N vacancy with added Cl near the interface of SiO2 on Si3N4, 1.1 Å into the a-SiO2 from interface 1 by HISS (remark: one site in one model; shallow levels aren't counted) => stable charge state q at E_F = E_V (amorphous Si3N4) 2 e
a-SiO2 slab with 4.1 surface OH per nm², tris(acetylacetonato)ruthenium adsorbed on a full inhibitor layer of (dimethylamino)trimethylsilane (bound by SiMe3(NMe2) + H* → SiC3H9* + C2H7N; 2.8 per nm²), 1.45 nm² of surface per supercell by transition-state theory on rev-vdW-DF2//r2SCAN+rVV10 (remark: not checked against measurements; crowded by its periodic images; one patch of a glass that a learned potential made; the slab has a lower form; with estimated vibrations) => Arrhenius activation energy of molecular desorption at 250 °C 0.68 eV, log10 of the rate constant for non-dissociative desorption in s⁻¹ at 150 °C 11.1, log10 of the rate constant for non-dissociative desorption in s⁻¹ at 250 °C 12.7
tetragonal P42/nmc Hf0.5Zr0.5O2 with Ce substituting 18.8% of the cations, σ = 0, single SQS configuration, Hf13Zr13Ce6O64 by r2SCAN+rVV10 (remark: the tetragonal cell is distorted, and is tetragonal only on average) => cell volume normalised by the number of cation sites 34.74 Å³
the reaction SiF3I* → SiF2I* + F* on Si-terminated NiSi2(111) by RPBE//rev-vdW-DF2 (remark: the path may rise further; only an estimate, as no saddle converged) => E_TS relative to the gas-phase reactant 0.93 eV
beta-Ga2O3 (C2/m) containing 1.6×10²¹ sulfur atoms per cubic centimeter in place of 2.78% of its oxygen atoms, periodic array of neutral dopants, site beside 3 Ga (1 of them tetrahedral), at the undoped r2SCAN lattice, no spin-orbit coupling by TASK on r2SCAN geometries (remark: not checked against measurements; the valence band edge is ill-defined) => energy shift upon doping of the lowest component of the split valence band maximum -0.154 eV, SW of the lowest VBM sublevel 54 %, doping-induced shift of the second-lowest sublevel of the split valence band edge 0.179 eV, spectral weight of the second-lowest VBM-derived level 8 %, shift on doping of the third-lowest level into which the valence band edge splits 0.517 eV, spectral weight of the third-lowest level into which the valence band edge splits 25 %
amorphous ternary oxide containing indium and gallium in a mole ratio of 3 to 1, O atom (bonded to 2 In and 1 Ga; 3.19 Å from the defect) (the lower in coupling of 2 such) at an O vacancy (charge 0; the missing O was bonded to 3 In and 1 Ga; nearest metals In at 1.9 Å, In at 2.2 Å, In at 2.5 Å, Ga at 3.1 Å and Ga at 3.5 Å) by HSE06 on r2SCAN geometries (remark: such values missed their lab check; a learned potential made the glass; it may ionize in a larger cell; includes a lasting rearrangement of the glass) => oxygen-17 quadrupolar coupling C_Q 4.89 MHz
bare Si(100), with buckled dimers (p(2×2)) versus amorphous Si2N2O with 1.7 NH2, 3.4 OH and 3.4 NH per nm², initial uptake of SiCl4 with no inhibitor, precursor partial pressure 10 Pa by transition-state theory on optB88-vdW//r2SCAN+rVV10 (no better than guessing on published processes) (remark: r2SCAN+rVV10 missed its lab check on sticking probabilities; first steps on ideal surfaces, not a film's selectivity; one patch of a glass that a learned potential made; the slab has a lower form; this approach missed its lab check on selectivity; uptake on bare Si may be too low) => log10 S at 400 °C (S being the uptake rate on bare Si divided by that on Si2N2O) 2.4, log10 S at 500 °C (S being the uptake rate on bare Si divided by that on Si2N2O) 2.2, log10 S at 600 °C (S being the uptake rate on bare Si divided by that on Si2N2O) 1.3
aqueous-phase displacement of H2O from the [YCl(H2O)7]²⁺ ion by Cl⁻ to form [YCl2(H2O)6]⁺ by PBE0-D3(BJ)/SMD//B3LYP-D4 with 12 explicit outer waters (remark: the same calculation in ωB97M-V/SMD missed its lab check; the method's mean absolute error on like measurements is 2.2 log units; a species may have a lower form) => log10 of the association constant at 25 °C -3.7
H/Si0.5Ge0.5(100)-(2×1) with two H per dimer, one on each atom, C atom (in C5H9N2, which has no bond to the surface; bonded to H, C and N; one of 2 alike) of reacted 1,3-dimethylimidazol-2-ylidene (turned into C5H9N2 (with H from the slab, with no bond to the surface)), at a coverage of 0.82/nm² by r2SCAN ΔSCF on r2SCAN+rVV10 geometries (remark: not checked against measurements; one random arrangement of the alloy; other products may be lower) => core-level C 1s binding-energy shift (relative to C bonded to H, C and N in gaseous IMe) -0.58 eV, initial-state part of the C 1s shift (relative to C bonded to H, C and N in gaseous IMe) 1.29 eV, final-state (screening) part of the C 1s shift (relative to C bonded to H, C and N in gaseous IMe) -1.87 eV
the gas-phase dissociative electron attachment e⁻ + MoO(NH2)2 → MoO(NH2) + NH2⁻ by CCSD(T)//ωB97X-D3(BJ) (remark: not checked against measurements; some of this molecule's thresholds have a large triples correction; a ground state's spin is unsure) => thermochemical reaction threshold ΔE(0 K) 3.01 eV
CF2 on amorphous HfO2 with 6.7 OH/nm², coverage 0.84 per nm², reacted: CHF2 (with H from the surface, on Hf and O) by ωB97M-V//r2SCAN+rVV10 (remark: not checked against measurements; one small patch, and a learned potential made the glass; other products may be lower) => energy of reactive adsorption from the gas phase, negative for exothermic adsorption -2.84 eV
the reaction CHCHCHCHCO* + O* → CCHCHCHCO* + OH* on Co(0001) by r2SCAN+rVV10//rev-vdW-DF2 (remark: not checked against measurements; its magnetic state may differ from rev-vdW-DF2's) => reaction energy with each species adsorbed separately 0.07 eV
Ru in P63/mmc, in hydrostatic tension by RPBE (remark: not checked against measurements; in r2SCAN an instability sets in before the peak) => first-peak true stress of the perfect crystal under hydrostatic tensile loading 42.4 GPa, mean linear strain ε_eng at σ_peak 14 %
gas-phase dissociative ionization e⁻ + Ir(acac)(C2H4) → Ir(acac)⁺ + C2H4 + 2 e⁻, acac: acetylacetonato by r2SCAN-D4//ωB97X-D3(BJ) (remark: not checked against measurements) => thermochemical reaction threshold ΔE(0 K) 9.46 eV
molybdenum monophosphide in P-6m2, free-standing 1.12 nm thick (10-10) film, asymmetric slab of 8 atomic layers, ordered N adlayer of 9.7 atoms/nm² on the P-terminated top surface, T = 300 K, transport along [0001] by r2SCAN (remark: not checked against measurements; the adsorbed layer is unstable against desorbing as molecules) => ballistic conductance per unit width 8.56 G₀/nm, area-normalized ballistic conductance 0.592 ×10¹⁵ S/m², ballistic conductance per unit area relative to bulk 0.806, electrical conductivity normalized to the bulk value for the same constant relaxation time 0.742, ballistic conductance normalized to the clean-film value in the same crystallographic direction 1.06
isolated neutral O–W atom pair, lowest-energy state found, classical scattering from the repulsive branch, as a function of c.m. collision energy by scalar-relativistic r2SCAN (remark: not checked against measurements) => transport cross section at 100 eV 2.72 Å², transport cross section at 300 eV 1.72 Å², transport cross section at 1000 eV 0.914 Å², transport cross section at 3000 eV 0.445 Å²
Si4O5N2 (amorphous), one triplet O2 molecule, at one cell's bottleneck, in a ring of 7 Si, 2 N and 5 O atoms, centred 2.02 Å from the nearest atom of the undisturbed glass, closest contact O to N 2.32 Å by transition-state theory on r2SCAN+rVV10 (remark: not checked against measurements; a learned potential made the glass; the search can miss sites where the gas takes an electron or reacts; uncertain by an order of magnitude or more; a real film may be far more permeable) => log10 permeability coefficient (mol m⁻¹ s⁻¹ Pa⁻¹) for that cell at 25 °C, dilute gas -51.0, log10 permeability coefficient (mol m⁻¹ s⁻¹ Pa⁻¹) for that cell at 200 °C, dilute gas -37.9, log10 permeability coefficient (mol m⁻¹ s⁻¹ Pa⁻¹) for that cell at 400 °C, dilute gas -31.3, log10 permeability coefficient (mol m⁻¹ s⁻¹ Pa⁻¹) for that cell at 900 °C, dilute gas -24.4
removal of one fluorine atom from an isolated SnH3F molecule to leave SnH3 by B2GP-PLYP-D3(BJ)//ωB97X-D3(BJ) (remark: not checked against measurements) => ΔE_diss(0 K) 5.00 eV
Br⁻ formation from gas-phase SbBr3⁻ by neutral loss of SbBr2 by ωB97M-V//ωB97X-D3(BJ) (remark: not checked against measurements) => ΔE of dissociation at 0 K 1.45 eV
α-aluminum(III) oxide in R-3c, N_O–N_O pair, charge +1, spin 1/2, about C1 symmetry, nucleus: Al with 5 O at 1.85 to 1.97 Å and 1 N at 2.04 Å, 2.04 Å from the atom with the most spin by DD-PBE0 on HSE06 geometries => ²⁷Al C_Q 3.09 MHz, spin-up minus spin-down electron count in the atom's Voronoi cell 0.002 electrons
amorphous phase of In-Ga-Zn-O with 2:1:1 cation stoichiometry, O atom (bonded to 1 In, 1 Ga and 1 Zn; to 2 In, 1 Ga and 1 Zn without the defect; 3.49 Å from the defect) at interstitial H (charge +1; as a hydroxyl; nearest metals Zn at 2.3 Å, Zn at 2.3 Å, In at 2.6 Å, Ga at 2.8 Å and In at 3.0 Å) by r2SCAN (remark: such values missed their lab check; a learned potential made the glass; the sign means little, as η is near 1) => oxygen-17 quadrupolar coupling C_Q -3.98 MHz, electric-field-gradient (EFG) asymmetry η 0.99
amorphous In-Ga-Zn oxide (In:Ga:Zn = 3:1:2), Zn atom (bonded to 4 O; 3.92 Å from the defect) at interstitial H (charge -1; as a hydroxyl; nearest metals In at 2.3 Å, In at 2.4 Å, In at 2.4 Å, In at 2.8 Å and In at 2.9 Å) by LAK on r2SCAN geometries (remark: such values missed their lab check; a learned potential made the glass; it may ionize in a larger cell; metals trap two of the electrons, and in HSE06 such forms are almost never as stable as charge +1) => electric quadrupole interaction constant C_Q(⁶⁷Zn) -20.3 MHz
amorphous phase of In-Ga-Zn-O with 3:1:1 cation stoichiometry, Ga atom (bonded to 5 O; 2.38 Å from the defect) at an O vacancy (charge +2; the missing O was bonded to 4 In; nearest metals In at 2.4 Å, Ga at 2.4 Å, In at 2.6 Å, In at 2.7 Å and In at 2.7 Å) by r2SCAN (remark: such values missed their lab check; a learned potential made the glass; the structure isn't a minimum in HSE06) => ⁷¹Ga quadrupole coupling C_Q (eQV_zz/h) 10.4 MHz, electric-field-gradient (EFG) asymmetry η 0.70
amorphous InGaZnO4 of low density (5.24 g/cm³), Zn atom (bonded to 4 O at 1.92 to 2.12 Å), defect-free, quenched sample 8 by r2SCAN (remark: such values missed their lab check; a learned potential made the glass) => electric quadrupole interaction constant C_Q(⁶⁷Zn) 36.7 MHz, electric-field-gradient (EFG) asymmetry η 0.14
gas-phase dissociative ionization e⁻ + NiH(acac) → NiH + acac⁺ (rearranged) + 2 e⁻, acac: acetylacetonato by B2GP-PLYP-D3(BJ)//ωB97X-D3(BJ) (remark: not checked against measurements; spin-contaminated) => thermochemical reaction threshold ΔE(0 K) 12.34 eV
gaseous SiHClBr, name: bromochlorosilyl radical by ωB97M-V//ωB97X-D3(BJ) => r.m.s. radius of the orbital that loses an electron on vertical ionisation 1.8 angstrom
nitrogen-on-oxygen substitutional defect in amorphous indium-gallium-zinc oxide (In:Ga:Zn molar ratio of 4:1:1), on the site of a host O formerly bound to In (2.05 Å), In (2.18 Å), In (2.26 Å) and In (2.46 Å) by HISS (remark: a learned potential made the glass; not checked against measurements, and a related check on crystals missed; one site in one model) => (+/-) defect level below the bottom of the conduction band 0.84 eV, (+/-) defect level above the top of the valence band 2.26 eV
Rh(111) with Ge in a quarter of its top layer by r2SCAN+rVV10 (remark: the slab's magnetism may be an artefact; the added element's arrangement is assumed) => electron work function 5.0 eV
Si–O bond cleavage in Si(OH)2F-OSi(OH)3 (SiO2 cluster model) by HF with HCl in aqueous solution, 3 extra explicit H2O, [preassociated etchant] = 1 M, associative mechanism by ωB97M-V/SMD//B3LYP-D4 (remark: this method missed its lab check) => reactant complex (RC) electronic energy relative to infinitely separated reactants -73.4 kJ mol⁻¹, electronic energy of the first transition structure (Si–F formation accompanied by H transfer) measured from the reactants at infinite separation -40.5 kJ mol⁻¹, electronic energy of INT1 (adduct) relative to the isolated reactants -71.9 kJ mol⁻¹, E_el(TS2, H transfer) − E_el(separated reactants) -59.9 kJ mol⁻¹, ΔE_el(separated reactants → adduct IM2) -65.1 kJ mol⁻¹, electronic energy change from the separated reactants to transition state 3 (Si-O bond dissociation) -55.8 kJ mol⁻¹
bare Mo(110) substrate, ordered monolayer of the sulfonic acid C4H10O3S (R-SO3H → RSO3* + ½ H2, R = butyl), grafting density 3.58 molecules/nm², 1 per simulation cell by rev-vdW-DF2 (remark: this kind of calculation missed its lab check; such changes were mostly too negative) => work function shift ΔΦ on coating -2.65 eV
gas-phase DEA channel SiH2(py) + e⁻ → H⁻ + SiH(py), py: pyridine by r2SCAN-D4//ωB97X-D3(BJ) (remark: not checked against measurements) => thermochemical reaction threshold ΔE(0 K) 2.18 eV
dinickel boride in I4/mcm, at the r2SCAN equilibrium geometry by LAK => mean Fermi velocity v_F 4.03 ×10⁵ m/s